DFT results

Crystal & Symmetry & System & Method & Theoretical band gap [eV] & experiment \\
\hline
2H-barium nickelate & P63/mmc, no. 194 & - & HSE & 3.34 & - \\
TiGa3 & Pm-3m & on the lattice of TiAl3 & HSE & 0.00 & unstrained TiGa3 (tetragonal, I4/mmm): band gap 0 eV (a metal, no gap) \\